Simulation summary

## Si(110), with one H on each top Si atom versus amorphous SiO2 with 4.1 OH per nm², initial uptake of Mo(CO)6 with no inhibitor, precursor at 10 Pa
transition-state theory on HSE06-D3(BJ)//r2SCAN+rVV10 (no better than guessing on published processes) results
remark: r2SCAN+rVV10 missed its lab check on sticking probabilities; first steps on ideal surfaces, not a film's selectivity; one patch of a glass that a learned potential made; the slab has a lower form; this approach missed its lab check on selectivity
log10 of the uptake rate on H-terminated Si(110) over that on SiO2 (150 °C): -7.9
log10 of the uptake rate on H-terminated Si(110) over that on SiO2 (250 °C): -6.2
log10 of the uptake rate on H-terminated Si(110) over that on SiO2 (350 °C): -5.0